DFT results

Au grown on −2%-strained Pd(100) at 260 K and a deposition rate of 0.003 ML/s | DFT-PBE | terrace barrier: 0.553 eV | descent barrier: 0.483 eV
KCl3 (space group Pbca) | r2SCAN+rVV10 | energy of formation: -1.3 eV per atom
thorium nickel silicide (ThNiSi₃) (space group I4mm) | DFT-r2SCAN | energy of formation: -0.6 eV per atom
Sb in Cu at 300 °C | VASP (PBE) | solute-vacancy binding energy: 0.511 eV | exchange barrier: 0.443 eV | activation energy of the solute's diffusion: 1.40 eV | log10 of the solute's D in cm²/s: -14.34
Pd₃Sb₂Se₂(0001) slab (space group P3̄m1) | DFT-r2SCAN | surface energy: 0.1 J/m²
Be ZIF with 2-F linkers containing N at the 4,5-positions | Our DFT code (rVV10) | stiffness under even strain: 14.7 GPa | static permittivity: 1.92 | density: 0.953 g/cm³
KNiIn4 (space group Cmcm) | DFT-r2SCAN | computed band gap: 0.0 eV
Hf2N2Te (space group I4/mmm) | r2SCAN+rVV10 | energy of formation: -1.6 eV per atom
MoTi₄SiSb₂(001) slab (space group I4/mcm) | DFT-r2SCAN | surface energy: 1.5 J/m²
strontium platinum hydride (Sr₂Pt₂H) (space group P6̄m2) | DFT-r2SCAN | volume: 24 Å³ per atom
LaNiIn (space group C2/m), (100) surface | RPBE (remark: on (100), nearest to In and Ni) | barrier to splitting gaseous N2 in RPBE: 0.77 eV | transition-state energy for splitting N2 in RPBE: 0.77 eV | energy of N2's fragments side by side in RPBE: -0.26 eV
+0.6%-strained GaP with Zn impurities at a density of 1×10¹⁴ cm⁻³ | VASP (PBEsol) (remark: the next with an even envelope) | splitting to the next level: 31.7 meV